When interstitial Cu in BaTe3 [P-421m] is calculated with the study of a defect (r²SCAN, against HSE06's band edges), the defect's formation energy in mid-gap, under the growth that favours it is 0.40 eV and the mid-gap cost of interstitial Cu from its element is 0.22 eV.